crystal, functional, remark, energy barrier for interstitial boron migration parallel to [1-10] [eV]
B diffusion along the Σ19 (116)[1-10] symmetric tilt grain boundary in bcc W, RPBE, the same calculation in r2SCAN missed its lab check, 1.40